Relaxed structures from a DFT study of SiH4 adsorbed on Si-terminated MnP-type RhSi(011) (axes b < a < c) precovered with 4.4 CH2CHCH2 per nm²

They can include metastable forms and reference structures, such as a clean host or a free molecule. Learned potentials proposed many of the starting structures, and made any amorphous part.

A slab (C21H39Rh48Si49), relaxed in rev-vdW-DF2 with the first 48 atoms held:
157
Lattice="13.2151 0 0 -5.5688 11.9845 0 0 0 27.5" pbc="T T F"
Si 12.645 1.027 6
Si 5.431 1.414 6
Si 7.949 4.023 6
Si 0.735 4.41 6
Si 3.253 7.019 6
Si 9.255 7.406 6
Si -1.443 10.016 6
Si 4.559 10.403 6
Rh 10.353 0.718 6.726
Rh 1.421 2.201 6.726
Rh 5.657 3.714 6.726
Rh 9.94 5.197 6.726
Rh 0.961 6.71 6.726
Rh 5.244 8.194 6.726
Rh -3.735 9.707 6.726
Rh 0.548 11.19 6.726
Rh 3.475 0.243 6.992
Rh 7.711 1.756 6.992
Rh -1.221 3.239 6.992
Rh 3.015 4.752 6.992
Rh 7.298 6.235 6.992
Rh -1.681 7.748 6.992
Rh 2.602 9.231 6.992
Rh 6.838 10.744 6.992
Si 3.701 2.543 7.718
Si 9.702 2.93 7.718
Si -0.995 5.539 7.718
Si 5.006 5.926 7.718
Si 7.524 8.535 7.718
Si 0.31 8.922 7.718
Si 2.828 11.531 7.718
Si -4.386 11.918 7.718
Si 0.161 2.173 8.795
Si 6.162 2.559 8.795
Si 8.68 5.169 8.795
Si 1.466 5.556 8.795
Si 3.984 8.165 8.795
Si -3.23 8.552 8.795
Si -0.712 11.161 8.795
Si 5.289 11.548 8.795
Rh 6.848 0.35 9.521
Rh 11.084 1.863 9.521
Rh 2.152 3.346 9.521
Rh 6.388 4.859 9.521
Rh -2.544 6.343 9.521
Rh 1.692 7.856 9.521
Rh 5.975 9.339 9.521
Rh -3.004 10.852 9.521
Rh 4.247 1.408 9.739
Rh -0.446 4.415 9.747
Rh 3.742 5.937 9.694
Rh -0.955 8.919 9.727
Rh 3.364 10.381 9.707
Rh 7.562 11.928 9.705
Rh 8.454 2.958 9.757
Rh 8.046 7.376 9.75
Si 4.409 3.73 10.437
Si 9.107 0.729 10.465
Si 1.929 1.088 10.475
Si 10.487 4.073 10.498
Si 5.766 7.068 10.494
Si 8.238 9.716 10.46
Si 1.076 10.061 10.463
Si -0.26 6.704 10.551
Si 9.493 6.396 11.648
Si 5.653 0.373 11.723
Si 11.623 0.833 11.709
Si 0.919 3.42 11.718
Si 6.907 3.769 11.685
Si 2.224 6.792 11.679
Si 4.774 9.4 11.683
Si -2.467 9.777 11.726
Rh 2.998 4.544 12.128
Rh 3.289 0.142 12.161
Rh 7.696 1.539 12.209
Rh -1.419 3.178 12.239
Rh -1.681 7.564 12.249
Rh 2.439 9.15 12.178
Rh 6.841 10.592 12.164
Rh 0.673 1.138 12.444
Rh 4.96 2.529 12.41
Rh 7.18 6.106 12.385
Rh 4.508 7.112 12.418
Rh 8.786 8.576 12.4
Rh -0.205 10.111 12.407
Rh 4.112 11.571 12.388
Rh 9.117 4.101 12.484
Rh 0.316 5.569 12.628
Si 2.687 2.294 13.221
Si 5.135 4.91 13.219
Si 6.467 8.383 13.245
Si 9.907 1.888 13.301
Si -1.992 5.328 13.262
Si 0.533 8.007 13.276
Si -4.192 10.907 13.276
Si 1.84 11.265 13.294
C 8.018 6.101 14.435
C 8.943 4.98 14.523
H 2.344 5.876 14.541
H 8.517 7.062 14.623
C 4.784 2.821 14.699
H 5.514 2.009 14.772
H 0.857 3.91 14.823
C 1.283 6.031 14.774
H 12.046 0.35 14.946
H 8.493 4.041 14.885
C 0.464 4.923 14.906
C 3.376 2.45 15.027
C 5.269 4.184 15.011
C 10.351 5.263 14.972
H 7.104 6.005 15.03
C 0.868 7.434 15.086
H 3.942 8.547 15.077
C 6.131 8.722 15.121
C 10.25 1.593 15.189
H 6.116 9.826 15.17
H -1.834 10.176 15.187
C -3.936 10.828 15.192
C 1.782 11.135 15.225
H 6.322 4.184 15.331
H -0.48 5.022 15.439
H 9.595 0.754 15.471
C 11.669 1.24 15.47
H 3.325 1.457 15.502
H 10.764 4.406 15.525
H 1.205 10.228 15.466
H 2.837 10.922 15.49
H -3.726 11.872 15.485
H 2.856 3.199 15.643
H -2.771 6.18 15.576
H 1.652 8.011 15.595
C 4.834 8.168 15.597
C -2.821 9.934 15.605
H 4.652 4.741 15.733
H -0.067 7.469 15.668
H 6.975 8.375 15.74
H -4.884 10.529 15.667
H 9.934 2.471 15.779
H 7.386 1.255 15.882
C 6.839 0.31 16
C -0.714 1.906 16.281
H 0.317 1.579 16.431
C -2.94 8.87 16.411
C 4.681 7.271 16.579
H -2.077 8.256 16.673
C 5.776 0.277 16.814
H -1.037 2.793 16.834
H 3.693 6.909 16.874
H -3.9 8.593 16.858
H -0.365 11.343 16.97
H 5.538 6.877 17.133
H 4.513 10.989 17.109
H 5.443 1.165 17.354
H 6.732 10.408 17.922
Si 5.366 10.851 18.322
H 11.022 0.178 19.024
H 4.763 9.838 19.234

A slab (C21H39Rh48Si49), relaxed in rev-vdW-DF2 with the first 48 atoms held:
157
Lattice="13.2151 0 0 -5.5688 11.9845 0 0 0 27.5" pbc="T T F"
Si 12.645 1.027 6
Si 5.431 1.414 6
Si 7.949 4.023 6
Si 0.735 4.41 6
Si 3.253 7.019 6
Si 9.255 7.406 6
Si -1.443 10.016 6
Si 4.559 10.403 6
Rh 10.353 0.718 6.726
Rh 1.421 2.201 6.726
Rh 5.657 3.714 6.726
Rh 9.94 5.197 6.726
Rh 0.961 6.71 6.726
Rh 5.244 8.194 6.726
Rh -3.735 9.707 6.726
Rh 0.548 11.19 6.726
Rh 3.475 0.243 6.992
Rh 7.711 1.756 6.992
Rh -1.221 3.239 6.992
Rh 3.015 4.752 6.992
Rh 7.298 6.235 6.992
Rh -1.681 7.748 6.992
Rh 2.602 9.231 6.992
Rh 6.838 10.744 6.992
Si 3.701 2.543 7.718
Si 9.702 2.93 7.718
Si -0.995 5.539 7.718
Si 5.006 5.926 7.718
Si 7.524 8.535 7.718
Si 0.31 8.922 7.718
Si 2.828 11.531 7.718
Si -4.386 11.918 7.718
Si 0.161 2.173 8.795
Si 6.162 2.559 8.795
Si 8.68 5.169 8.795
Si 1.466 5.556 8.795
Si 3.984 8.165 8.795
Si -3.23 8.552 8.795
Si -0.712 11.161 8.795
Si 5.289 11.548 8.795
Rh 6.848 0.35 9.521
Rh 11.084 1.863 9.521
Rh 2.152 3.346 9.521
Rh 6.388 4.859 9.521
Rh -2.544 6.343 9.521
Rh 1.692 7.856 9.521
Rh 5.975 9.339 9.521
Rh -3.004 10.852 9.521
Rh 4.247 1.408 9.739
Rh -0.446 4.415 9.746
Rh 3.742 5.937 9.694
Rh -0.955 8.919 9.727
Rh 3.364 10.381 9.707
Rh 7.562 11.927 9.706
Rh 8.454 2.958 9.756
Rh 8.046 7.376 9.75
Si 4.409 3.73 10.437
Si 9.107 0.729 10.465
Si 1.929 1.088 10.475
Si 10.487 4.073 10.498
Si 5.766 7.068 10.495
Si 8.237 9.716 10.46
Si 1.076 10.061 10.462
Si -0.26 6.704 10.55
Si 9.493 6.395 11.648
Si 5.652 0.372 11.721
Si 11.622 0.832 11.71
Si 0.919 3.419 11.718
Si 6.906 3.769 11.685
Si 2.225 6.791 11.679
Si 4.775 9.399 11.684
Si -2.468 9.776 11.726
Rh 2.998 4.544 12.129
Rh 3.289 0.141 12.161
Rh 7.695 1.538 12.207
Rh -1.419 3.177 12.239
Rh -1.682 7.563 12.249
Rh 2.438 9.149 12.176
Rh 6.841 10.591 12.166
Rh 0.673 1.137 12.444
Rh 4.959 2.527 12.409
Rh 7.18 6.105 12.386
Rh 4.508 7.111 12.419
Rh 8.786 8.575 12.401
Rh -0.206 10.11 12.405
Rh 4.112 11.571 12.388
Rh 9.117 4.1 12.484
Rh 0.316 5.569 12.628
Si 2.687 2.293 13.221
Si 5.135 4.909 13.219
Si 6.468 8.384 13.248
Si 9.906 1.886 13.302
Si -1.992 5.327 13.262
Si 0.533 8.007 13.275
Si -4.193 10.906 13.276
Si 1.838 11.265 13.288
C 8.017 6.098 14.436
C 8.943 4.978 14.523
H 2.345 5.88 14.541
H 8.515 7.06 14.626
C 4.785 2.815 14.697
H 5.513 2.001 14.771
H 0.86 3.914 14.823
C 1.284 6.034 14.774
H 8.495 4.038 14.884
C 0.466 4.926 14.906
H 12.053 0.361 14.953
C 3.376 2.448 15.027
C 5.273 4.177 15.01
C 10.351 5.262 14.972
H 7.103 5.999 15.031
C 0.867 7.437 15.086
H 3.934 8.536 15.053
C 6.122 8.71 15.126
C 10.25 1.593 15.191
H 6.108 9.814 15.188
H -1.838 10.158 15.188
C -3.935 10.824 15.192
C 1.783 11.133 15.218
H 6.328 4.174 15.325
H -0.479 5.025 15.438
H 9.601 0.748 15.472
C 11.672 1.251 15.472
H 3.322 1.456 15.503
H 10.765 4.404 15.524
H 1.209 10.224 15.462
H 2.84 10.921 15.472
H -3.719 11.867 15.486
H 2.859 3.2 15.642
H -2.771 6.178 15.577
H 1.65 8.016 15.596
C 4.819 8.153 15.581
C -2.827 9.922 15.606
H 4.661 4.732 15.735
H -0.068 7.471 15.668
H 6.959 8.354 15.749
H -4.887 10.532 15.667
H 9.926 2.468 15.781
H 7.385 1.253 15.878
C 6.843 0.305 15.999
C -0.715 1.928 16.277
H 0.319 1.608 16.426
C -2.954 8.859 16.411
C 4.653 7.247 16.554
H -2.095 8.239 16.674
C 5.787 0.266 16.823
H -1.042 2.815 16.826
H 3.661 6.882 16.832
H -3.916 8.588 16.857
H 4.707 10.905 17.001
H -0.348 11.329 16.982
H 5.502 6.85 17.118
H 5.456 1.151 17.368
H 2.905 9.813 18.229
Si 4.195 10.548 18.354
H 5.199 9.694 19.049
H 3.978 11.799 19.136

A slab (C21H39Rh48Si49), relaxed in rev-vdW-DF2 with the first 48 atoms held:
157
Lattice="13.2151 0 0 -5.5688 11.9845 0 0 0 27.5" pbc="T T F"
Si 12.645 1.027 6
Si 5.431 1.414 6
Si 7.949 4.023 6
Si 0.735 4.41 6
Si 3.253 7.019 6
Si 9.255 7.406 6
Si -1.443 10.016 6
Si 4.559 10.403 6
Rh 10.353 0.718 6.726
Rh 1.421 2.201 6.726
Rh 5.657 3.714 6.726
Rh 9.94 5.197 6.726
Rh 0.961 6.71 6.726
Rh 5.244 8.194 6.726
Rh -3.735 9.707 6.726
Rh 0.548 11.19 6.726
Rh 3.475 0.243 6.992
Rh 7.711 1.756 6.992
Rh -1.221 3.239 6.992
Rh 3.015 4.752 6.992
Rh 7.298 6.235 6.992
Rh -1.681 7.748 6.992
Rh 2.602 9.231 6.992
Rh 6.838 10.744 6.992
Si 3.701 2.543 7.718
Si 9.702 2.93 7.718
Si -0.995 5.539 7.718
Si 5.006 5.926 7.718
Si 7.524 8.535 7.718
Si 0.31 8.922 7.718
Si 2.828 11.531 7.718
Si -4.386 11.918 7.718
Si 0.161 2.173 8.795
Si 6.162 2.559 8.795
Si 8.68 5.169 8.795
Si 1.466 5.556 8.795
Si 3.984 8.165 8.795
Si -3.23 8.552 8.795
Si -0.712 11.161 8.795
Si 5.289 11.548 8.795
Rh 6.848 0.35 9.521
Rh 11.084 1.863 9.521
Rh 2.152 3.346 9.521
Rh 6.388 4.859 9.521
Rh -2.544 6.343 9.521
Rh 1.692 7.856 9.521
Rh 5.975 9.339 9.521
Rh -3.004 10.852 9.521
Rh 4.247 1.408 9.739
Rh -0.446 4.415 9.746
Rh 3.742 5.937 9.694
Rh -0.955 8.919 9.727
Rh 3.364 10.382 9.707
Rh 7.562 11.927 9.706
Rh 8.454 2.958 9.757
Rh 8.046 7.376 9.75
Si 4.409 3.73 10.437
Si 9.107 0.729 10.465
Si 1.929 1.088 10.475
Si 10.487 4.073 10.498
Si 5.766 7.068 10.494
Si 8.237 9.716 10.46
Si 1.076 10.061 10.462
Si -0.26 6.704 10.551
Si 9.493 6.396 11.648
Si 5.652 0.373 11.721
Si 11.622 0.832 11.71
Si 0.92 3.42 11.719
Si 6.906 3.769 11.685
Si 2.225 6.791 11.679
Si 4.775 9.399 11.684
Si -2.468 9.776 11.726
Rh 2.998 4.544 12.129
Rh 3.289 0.141 12.161
Rh 7.695 1.539 12.208
Rh -1.419 3.178 12.239
Rh -1.681 7.564 12.25
Rh 2.439 9.15 12.176
Rh 6.841 10.591 12.166
Rh 0.673 1.138 12.443
Rh 4.959 2.528 12.41
Rh 7.18 6.105 12.386
Rh 4.508 7.112 12.419
Rh 8.786 8.575 12.401
Rh -0.206 10.111 12.405
Rh 4.112 11.571 12.389
Rh 9.117 4.1 12.484
Rh 0.316 5.569 12.628
Si 2.687 2.293 13.221
Si 5.135 4.909 13.219
Si 6.468 8.384 13.248
Si 9.907 1.888 13.301
Si -1.992 5.327 13.262
Si 0.533 8.007 13.275
Si -4.192 10.907 13.277
Si 1.838 11.266 13.289
C 8.017 6.098 14.436
C 8.943 4.979 14.522
H 2.344 5.88 14.541
H 8.515 7.061 14.625
C 4.785 2.817 14.697
H 5.513 2.003 14.772
H 0.86 3.914 14.823
C 1.284 6.034 14.775
H 12.068 0.384 14.95
H 8.494 4.039 14.883
C 0.466 4.926 14.906
C 3.376 2.449 15.027
C 5.273 4.179 15.01
C 10.351 5.262 14.972
H 7.103 6.001 15.031
C 0.867 7.437 15.086
H 3.936 8.535 15.054
C 6.124 8.711 15.126
C 10.251 1.595 15.191
H 6.11 9.815 15.186
H -1.835 10.17 15.19
C -3.935 10.827 15.193
C 1.783 11.134 15.219
H 6.327 4.176 15.327
H -0.479 5.024 15.438
H 9.609 0.744 15.469
C 11.675 1.265 15.475
H 3.323 1.457 15.504
H 10.764 4.404 15.524
H 1.205 10.228 15.463
H 2.839 10.918 15.472
H -3.723 11.871 15.485
H 2.859 3.201 15.642
H -2.771 6.178 15.577
H 1.649 8.016 15.596
C 4.822 8.154 15.583
C -2.823 9.93 15.607
H 4.66 4.734 15.735
H -0.068 7.471 15.667
H 6.962 8.355 15.748
H -4.885 10.531 15.667
H 9.918 2.466 15.782
H 7.394 1.255 15.875
C 6.849 0.31 15.999
C -0.723 1.942 16.292
H 0.313 1.631 16.444
C -2.945 8.867 16.412
C 4.656 7.252 16.56
H -2.084 8.25 16.675
C 5.795 0.275 16.825
H -1.062 2.82 16.849
H 3.665 6.887 16.839
H -3.906 8.591 16.857
H 4.709 10.907 16.953
H -0.343 11.341 16.988
H 5.506 6.857 17.124
H 5.468 1.163 17.369
H 2.973 9.854 18.299
Si 4.262 10.599 18.339
H 5.302 9.777 19.019
H 4.073 11.878 19.083

A slab (C21H39Rh48Si49), relaxed in rev-vdW-DF2 with the first 48 atoms held:
157
Lattice="13.2151 0 0 -5.5688 11.9845 0 0 0 27.5" pbc="T T F"
Si 12.645 1.027 6
Si 5.431 1.414 6
Si 7.949 4.023 6
Si 0.735 4.41 6
Si 3.253 7.019 6
Si 9.255 7.406 6
Si -1.443 10.016 6
Si 4.559 10.403 6
Rh 10.353 0.718 6.726
Rh 1.421 2.201 6.726
Rh 5.657 3.714 6.726
Rh 9.94 5.197 6.726
Rh 0.961 6.71 6.726
Rh 5.244 8.194 6.726
Rh -3.735 9.707 6.726
Rh 0.548 11.19 6.726
Rh 3.475 0.243 6.992
Rh 7.711 1.756 6.992
Rh -1.221 3.239 6.992
Rh 3.015 4.752 6.992
Rh 7.298 6.235 6.992
Rh -1.681 7.748 6.992
Rh 2.602 9.231 6.992
Rh 6.838 10.744 6.992
Si 3.701 2.543 7.718
Si 9.702 2.93 7.718
Si -0.995 5.539 7.718
Si 5.006 5.926 7.718
Si 7.524 8.535 7.718
Si 0.31 8.922 7.718
Si 2.828 11.531 7.718
Si -4.386 11.918 7.718
Si 0.161 2.173 8.795
Si 6.162 2.559 8.795
Si 8.68 5.169 8.795
Si 1.466 5.556 8.795
Si 3.984 8.165 8.795
Si -3.23 8.552 8.795
Si -0.712 11.161 8.795
Si 5.289 11.548 8.795
Rh 6.848 0.35 9.521
Rh 11.084 1.863 9.521
Rh 2.152 3.346 9.521
Rh 6.388 4.859 9.521
Rh -2.544 6.343 9.521
Rh 1.692 7.856 9.521
Rh 5.975 9.339 9.521
Rh -3.004 10.852 9.521
Rh 4.247 1.408 9.739
Rh -0.446 4.415 9.746
Rh 3.742 5.937 9.694
Rh -0.955 8.919 9.728
Rh 3.364 10.381 9.707
Rh 7.562 11.928 9.705
Rh 8.454 2.958 9.757
Rh 8.046 7.376 9.75
Si 4.409 3.73 10.437
Si 9.107 0.729 10.465
Si 1.93 1.088 10.474
Si 10.487 4.074 10.498
Si 5.766 7.068 10.494
Si 8.238 9.716 10.46
Si 1.076 10.061 10.464
Si -0.26 6.704 10.551
Si 9.494 6.397 11.648
Si 5.654 0.374 11.723
Si 11.623 0.833 11.709
Si 0.92 3.421 11.718
Si 6.907 3.77 11.685
Si 2.225 6.793 11.679
Si 4.775 9.4 11.684
Si -2.466 9.777 11.727
Rh 2.998 4.545 12.128
Rh 3.29 0.143 12.161
Rh 7.696 1.54 12.209
Rh -1.418 3.179 12.239
Rh 2.439 9.151 12.178
Rh 6.842 10.592 12.164
Rh -1.68 7.565 12.251
Rh 0.674 1.139 12.443
Rh 4.96 2.53 12.41
Rh 7.181 6.106 12.385
Rh 4.508 7.113 12.418
Rh 8.787 8.577 12.401
Rh -0.204 10.112 12.408
Rh 4.113 11.572 12.389
Rh 9.117 4.102 12.485
Rh 0.317 5.57 12.628
Si 2.688 2.294 13.22
Si 5.135 4.911 13.219
Si 6.468 8.384 13.245
Si 9.908 1.889 13.301
Si -1.991 5.328 13.263
Si 0.535 8.007 13.277
Si -4.192 10.908 13.275
Si 1.841 11.266 13.294
C 8.019 6.102 14.436
C 8.943 4.981 14.523
H 2.346 5.877 14.541
H 8.518 7.063 14.623
C 4.783 2.821 14.699
H 5.514 2.009 14.771
H 0.859 3.913 14.823
C 1.287 6.033 14.775
H 12.072 0.384 14.941
H 8.494 4.042 14.884
C 0.466 4.926 14.907
C 3.376 2.45 15.027
C 5.27 4.184 15.011
C 10.351 5.264 14.973
H 7.105 6.006 15.031
C 0.872 7.436 15.087
H 3.95 8.531 15.091
C 6.137 8.724 15.121
C 10.253 1.593 15.189
H 6.113 9.828 15.165
H -1.821 10.227 15.195
C -3.936 10.834 15.192
C 1.784 11.141 15.226
H 6.323 4.183 15.33
H -0.478 5.026 15.44
H 9.611 0.742 15.466
C 11.677 1.261 15.473
H 3.324 1.458 15.503
H 10.764 4.406 15.525
H 1.195 10.242 15.473
H 2.837 10.916 15.488
H -3.749 11.882 15.484
H 2.856 3.2 15.643
H -2.77 6.18 15.578
H 1.656 8.014 15.595
C 4.848 8.162 15.607
C -2.805 9.961 15.606
H 4.655 4.741 15.733
H -0.062 7.471 15.67
H 6.988 8.387 15.737
H -4.879 10.516 15.666
H 9.921 2.463 15.782
H 7.41 1.266 15.866
C 6.858 0.327 15.998
C -0.723 1.932 16.297
C -2.907 8.889 16.402
H 0.312 1.62 16.45
C 4.708 7.267 16.594
H -2.033 8.29 16.664
C 5.805 0.308 16.825
H -3.863 8.588 16.84
H -1.064 2.805 16.86
H 3.725 6.899 16.897
H -0.341 11.38 16.996
H 5.571 6.882 17.145
H 4.503 10.994 17.13
H 5.487 1.204 17.362
H 6.755 10.456 17.884
Si 5.389 10.866 18.32
H 11.033 0.188 19.032
H 4.832 9.832 19.237

A slab (C21H39Rh48Si49), relaxed in rev-vdW-DF2 with the first 48 atoms held:
157
Lattice="13.2151 0 0 -5.5688 11.9845 0 0 0 27.5" pbc="T T F"
Si 12.645 1.027 6
Si 5.431 1.414 6
Si 7.949 4.023 6
Si 0.735 4.41 6
Si 3.253 7.019 6
Si 9.255 7.406 6
Si -1.443 10.016 6
Si 4.559 10.403 6
Rh 10.353 0.718 6.726
Rh 1.421 2.201 6.726
Rh 5.657 3.714 6.726
Rh 9.94 5.197 6.726
Rh 0.961 6.71 6.726
Rh 5.244 8.194 6.726
Rh -3.735 9.707 6.726
Rh 0.548 11.19 6.726
Rh 3.475 0.243 6.992
Rh 7.711 1.756 6.992
Rh -1.221 3.239 6.992
Rh 3.015 4.752 6.992
Rh 7.298 6.235 6.992
Rh -1.681 7.748 6.992
Rh 2.602 9.231 6.992
Rh 6.838 10.744 6.992
Si 3.701 2.543 7.718
Si 9.702 2.93 7.718
Si -0.995 5.539 7.718
Si 5.006 5.926 7.718
Si 7.524 8.535 7.718
Si 0.31 8.922 7.718
Si 2.828 11.531 7.718
Si -4.386 11.918 7.718
Si 0.161 2.173 8.795
Si 6.162 2.559 8.795
Si 8.68 5.169 8.795
Si 1.466 5.556 8.795
Si 3.984 8.165 8.795
Si -3.23 8.552 8.795
Si -0.712 11.161 8.795
Si 5.289 11.548 8.795
Rh 6.848 0.35 9.521
Rh 11.084 1.863 9.521
Rh 2.152 3.346 9.521
Rh 6.388 4.859 9.521
Rh -2.544 6.343 9.521
Rh 1.692 7.856 9.521
Rh 5.975 9.339 9.521
Rh -3.004 10.852 9.521
Rh 4.248 1.408 9.738
Rh -0.446 4.415 9.747
Rh 3.742 5.937 9.695
Rh -0.955 8.919 9.728
Rh 3.364 10.382 9.707
Rh 7.562 11.928 9.704
Rh 8.454 2.958 9.758
Rh 8.046 7.376 9.751
Si 4.41 3.73 10.437
Si 9.106 0.73 10.466
Si 1.93 1.088 10.472
Si 10.486 4.073 10.501
Si -0.26 6.705 10.55
Si 5.766 7.067 10.496
Si 8.238 9.716 10.458
Si 1.075 10.062 10.464
Si 9.493 6.396 11.649
Si 5.656 0.373 11.723
Si 11.622 0.834 11.708
Si 0.919 3.421 11.717
Si 6.909 3.771 11.687
Si 2.226 6.792 11.678
Si 4.774 9.399 11.682
Si -2.466 9.776 11.727
Rh 2.999 4.544 12.128
Rh 3.289 0.143 12.159
Rh 7.698 1.54 12.212
Rh -1.418 3.179 12.242
Rh -1.681 7.565 12.249
Rh 2.439 9.151 12.178
Rh 6.84 10.593 12.16
Rh 0.673 1.14 12.438
Rh 4.961 2.529 12.408
Rh 7.181 6.107 12.391
Rh 4.509 7.112 12.421
Rh 8.785 8.576 12.4
Rh -0.204 10.113 12.41
Rh 4.113 11.571 12.388
Rh 9.119 4.102 12.49
Rh 0.317 5.57 12.626
Si 2.688 2.293 13.218
Si 5.135 4.909 13.22
Si 6.466 8.389 13.25
Si 9.91 1.886 13.306
Si -1.99 5.33 13.264
Si 0.533 8.007 13.276
Si -4.194 10.907 13.264
Si 1.843 11.265 13.296
C 8.017 6.103 14.441
C 8.947 4.986 14.528
H 2.35 5.881 14.536
H 8.511 7.067 14.629
C 4.782 2.814 14.698
H 5.512 2.001 14.767
H 0.868 3.913 14.816
C 1.29 6.034 14.77
H 12.134 0.451 14.944
H 8.501 4.045 14.889
C 0.472 4.924 14.901
C 3.375 2.442 15.026
C 5.269 4.176 15.012
C 10.355 5.272 14.976
H 7.103 6.002 15.035
H 3.925 8.561 15.049
C 0.87 7.434 15.084
C 6.115 8.726 15.127
C 10.267 1.585 15.194
H 6.105 9.829 15.184
H -1.8 10.464 15.242
C -3.965 10.85 15.181
C 1.798 11.146 15.23
H 6.322 4.174 15.329
H -0.471 5.02 15.435
H 9.658 0.707 15.465
C 11.703 1.309 15.479
H 3.321 1.446 15.496
H 10.768 4.416 15.531
H 1.21 10.25 15.487
H 2.853 10.922 15.488
H -3.885 11.913 15.474
H 2.856 3.188 15.647
H -2.766 6.191 15.577
H 1.65 8.015 15.595
C 4.807 8.172 15.577
C -2.763 10.091 15.616
H 8.333 10.445 15.638
H 4.654 4.731 15.735
H -0.066 7.464 15.664
H 7.42 1.281 15.835
H 9.9 2.438 15.792
H 6.947 8.366 15.754
C 6.877 0.339 15.993
C -0.726 2.007 16.308
C -2.781 8.999 16.391
H 0.323 1.741 16.457
C 4.636 7.258 16.541
H -1.861 8.483 16.671
C 5.838 0.327 16.838
H 3.643 6.894 16.814
H -3.716 8.595 16.79
H -1.102 2.863 16.876
H -0.297 11.397 17.036
H 5.483 6.853 17.102
H 5.519 1.228 17.364
H 2.527 0.662 17.827
H -4.752 11.007 18.394
Si -3.612 11.807 18.921
H -2.555 10.906 19.456
H 1.472 0.717 20.011
